Q: What does PBEsol give for triclinic Ag2ZnSiSe3S (P1, #1) (remark: doubtful)?
A: The static εr is 10.9.

Task: estimate the PBEsol result for tetragonal CuAl3P2Se2 (P-4m2, #115) (remark: doubtful).
Answer: static εr 10.3

Q: What does r²SCAN give for tetragonal BeMg3O4 (I-42m, #121)?
A: The static εr is 6.4.

Task: estimate the PBEsol result for Ba4Tl3InAs4 (Cm) (remark: doubtful).
Answer: static εr 18.3

Task: estimate the r²SCAN result for rhombohedral CsK2Cu3As2 (R-3m, #166).
Answer: static εr 10.9

Q: What does PBEsol give for OsSi4P4 (P1)?
A: The static εr is 18.6.

Q: What does r²SCAN give for orthorhombic BeCdZn3Se5 (Imm2, #44)?
A: The static εr is 9.5.

Q: What does r²SCAN give for Ga2Al3P3As2 (R3m) (-1% biaxial strain in the (0001) plane)?
A: The static εr is 10.6.